| compound | case | functional | remark | result |
|---|---|---|---|---|
| AlCpI adsorbed on Al/Cu-terminated η2-CuAl(001) (axes b < c < a) | - | rev-vdW-DF2 | this method missed its lab check; an adsorbate has partly split | formation energy (against Al(s), CH4(g), HI(g) and H2(g)) 3.49 eV |
| CHCHCHC adsorbed on Rh(100) | - | RPBE//rev-vdW-DF2 | the same calculation in rev-vdW-DF2 missed its lab check | formation energy (against CH4(g) and H2(g)) 4.92 eV |
| CH2C(ads) on NiAl(100) with Al termination | - | r2SCAN+rVV10//rev-vdW-DF2 | the same calculation in rev-vdW-DF2 missed its lab check | formation energy (against CH4(g) and H2(g)) 2.12 eV |
| NH2 adsorbed on Ir(111) precovered with 2.5 Me-amd per nm² | 1.61 nm² cell, Me-amd: N,N'-dimethylacetamidinate | r2SCAN+rVV10//rev-vdW-DF2 | the same calculation in rev-vdW-DF2 missed its lab check on clean surfaces | formation energy (against NH3(g) and H2(g)) -0.23 eV |
| HCO on EtCp-precovered Ru(10-15) (1.8 EtCp/nm²) | 1.69 nm² cell | RPBE//rev-vdW-DF2 | the same calculation in rev-vdW-DF2 missed its lab check on clean surfaces | formation energy (against CH4(g), H2O(g) and H2(g)) 1.53 eV |
| adsorbed cyclo[CH2CH2CH2CHCHCH] on TiSi2(131) in the C54 structure with Si/Ti termination (lattice axes ordered a < b < c) | - | r2SCAN+rVV10//rev-vdW-DF2 | the same calculation in rev-vdW-DF2 missed its lab check | formation energy (against CH4(g) and H2(g)) 5.06 eV |
| adsorbed AlH(CH3)2Cl on θ-CuAl2(101) with mixed Al/Cu termination | - | rev-vdW-DF2 | this method missed its lab check; a bond is so stretched that an adsorbate may be little more than its pieces | formation energy (against Al(s), CH4(g), HCl(g) and H2(g)) -1.16 eV |
| SiBrCl2 adsorbed on Si-terminated HfSi(210) (axes b < c < a) | - | RPBE//rev-vdW-DF2 | the same calculation in rev-vdW-DF2 missed its lab check; some starts fell apart, so it may be short-lived | formation energy (against HCl(g), SiH4(g), HBr(g) and H2(g)) -3.05 eV |